Simulation summary

* α-Fe2O3 in R-3c: r2SCAN+U, with HSE06's ε∞ highest vibration at Γ, with the longitudinal shift 683 cm⁻¹, static birefringence 0.588
* Ba3IrO6 in #12: r2SCAN, with HSE06's ε∞ highest vibration at Γ, with the longitudinal shift 722 cm⁻¹, static birefringence 0.765
* monoclinic FeAsO4 in #14: r2SCAN+U, with HSE06's ε∞ highest vibration at Γ, with the longitudinal shift 989 cm⁻¹, polar coupling factor 1/ε∞ − 1/ε0 0.1651
* ZrVO4 in #13: r2SCAN, with HSE06's ε∞ highest vibration at Γ, with the longitudinal shift 849 cm⁻¹, largest principal refractive index 2.45
* Cs2CoSiO4 in #36: r2SCAN+U, with HSE06's ε∞ highest vibration at Γ, with the longitudinal shift 973 cm⁻¹
* CaLaCrVO6 in #7: r2SCAN+U, with HSE06's ε∞ highest vibration at Γ, with the longitudinal shift 769 cm⁻¹, static birefringence 0.634
* Ba2MnTiO5 in #46: r2SCAN+U, with HSE06's ε∞ highest vibration at Γ, with the longitudinal shift 738 cm⁻¹, largest principal refractive index 2.23
* CdInCrS4 in #74: r2SCAN, with PBEsol+U's ε∞ highest vibration at Γ, with the longitudinal shift 372 cm⁻¹, largest principal refractive index 2.91
* Y2MnFeO6 in P21/c: r2SCAN+U, with HSE06's ε∞ highest vibration at Γ, with the longitudinal shift 707 cm⁻¹, largest principal refractive index 2.27
* Ba3NbO6 in #1: r2SCAN+rVV10, with HSE06's ε∞ highest vibration at Γ, with the longitudinal shift 751 cm⁻¹, total width of the hyperbolic ranges 422 cm⁻¹
* Ca3FeSi2O8 in #26: r2SCAN+U, with HSE06's ε∞ highest vibration at Γ, with the longitudinal shift 1018 cm⁻¹, polar coupling factor 1/ε∞ − 1/ε0 0.228
* Mg4VO5 in #12: r2SCAN+U, with HSE06's ε∞ highest vibration at Γ, with the longitudinal shift 708 cm⁻¹, largest principal refractive index 1.88
* FeZrSbO6 in P312: r2SCAN, with HSE06's ε∞ highest vibration at Γ, with the longitudinal shift 760 cm⁻¹, largest principal refractive index 2.15
* Mg4Fe3GaO4(BO3)4 in #6: r2SCAN+U, with HSE06's ε∞ highest vibration at Γ, with the longitudinal shift 1479 cm⁻¹, polar coupling factor 1/ε∞ − 1/ε0 0.1972
* Ca2NiWO6 in P21/c: r2SCAN+U, with HSE06's ε∞ highest vibration at Γ, with the longitudinal shift 829 cm⁻¹
* orthorhombic GdScO3: r2SCAN, with HSE06's ε∞ highest vibration at Γ, with the longitudinal shift 697 cm⁻¹
* MgFeGe2O6 in #15: r2SCAN+U, with HSE06's ε∞ highest vibration at Γ, with the longitudinal shift 886 cm⁻¹
* orthorhombic Gd2TiO5: r2SCAN+U, with HSE06's ε∞ highest vibration at Γ, with the longitudinal shift 878 cm⁻¹, largest principal refractive index 2.01
* CaMo2O4 in #227: r2SCAN+U, with HSE06's ε∞ highest vibration at Γ, with the longitudinal shift 618 cm⁻¹
* NiV2Te2O10 in #2: r2SCAN, with HSE06's ε∞ highest vibration at Γ, with the longitudinal shift 934 cm⁻¹
* Li2MnSiS4 in #82: r2SCAN, with HSE06's ε∞ highest vibration at Γ, with the longitudinal shift 550 cm⁻¹
* huntite-type GdGa3(BO3)4: r2SCAN, with HSE06's ε∞ highest vibration at Γ, with the longitudinal shift 1447 cm⁻¹
* Zn3MnSe4 in P-43m: r2SCAN+rVV10, with HSE06's ε∞ highest vibration at Γ, with the longitudinal shift 257 cm⁻¹
* ZnMnFe4O8 in #216: r2SCAN+U, with HSE06's ε∞ highest vibration at Γ, with the longitudinal shift 648 cm⁻¹
* pauflerite (VO(SO4)): r2SCAN+rVV10, with HSE06's ε∞ highest vibration at Γ, with the longitudinal shift 1263 cm⁻¹
* Sr3Fe2O5 in #71: r2SCAN+U, with HSE06's ε∞ highest vibration at Γ, with the longitudinal shift 651 cm⁻¹, largest principal refractive index 2.23
* LuVO3 in Pnma: r2SCAN+U, with HSE06's ε∞ highest vibration at Γ, with the longitudinal shift 717 cm⁻¹
* Zr11VO24 in P1: r2SCAN, with HSE06's ε∞ highest vibration at Γ, with the longitudinal shift 827 cm⁻¹
* V3O5 in P2/c: r2SCAN+U, with PBEsol+U's ε∞ highest vibration at Γ, with the longitudinal shift 745 cm⁻¹, largest principal refractive index 3.41
* Co2Mn3O8 in #31: r2SCAN+U, with PBEsol+U's ε∞ highest vibration at Γ, with the longitudinal shift 721 cm⁻¹
* NaSrVF6 in #19: r2SCAN+U, with HSE06's ε∞ highest vibration at Γ, with the longitudinal shift 608 cm⁻¹
* MnGa2O4 in #227: r2SCAN, with HSE06's ε∞ highest vibration at Γ, with the longitudinal shift 700 cm⁻¹